Simulation summary

According to PBEsol, c-BP (-1.5% uniaxial strain along [110]) has a softest optical mode frequency at q = 0 (negative if unstable) of 811.4 cm^-1, an average lattice thermal conductivity at room temperature of 535.8 W/(m·K) and a directionally averaged lattice thermal conductivity at room temperature without isotope scattering of 604.2 W/(m·K). As measured, unstrained BP (F-43m) has a thermal conductivity of 490 W/(m K).